DFT results

## cubic perovskite SrTaO3 (Pm-3m)
DFT-PBEsol results
centre of gravity of the occupied O p-orbital PDOS: -6.43 eV